formula  theory  interface separation energy [J m⁻²]  shortest interatomic distance across the interface [Å]  V_CPD [eV]
RhSi (100) on TiN (100)  r²SCAN+rVV10  1.65  1.94  1.74